DFT results

Crystal	Space group	Functional	Theoretical fundamental gap at the DD-RSH-CAM level [eV]
ZnSnF4	C2	DD-RSH-CAM	6.05